formula & space group & case & theory & lattice thermal conductivity along the most conductive direction at room temperature from the Boltzmann transport equation with HSE06 [W/mK] & HSE06-BTE average κ_lat at room temperature with no isotope scattering [W/mK] & four-phonon scattering rate normalized to the total rate for heat-carrying phonons at room temperature (BTE at the HSE06 level) [%] & MFP below which phonons contribute 50% of κ_lat at room temperature (HSE06, BTE) [nm] & a-axis lattice thermal conductivity at room temperature (BTE, HSE06) [W/mK] & bb component of the lattice thermal conductivity tensor at room temperature (BTE with HSE06 force constants) [W/mK] \\
\hline
zinc-blende beryllium polonide & F-43m & temperature: 300 & hybrid DFT (HSE06) & 57.24 & 57.24 & 14.0 & 175.0 & 57.24 & 57.24 \\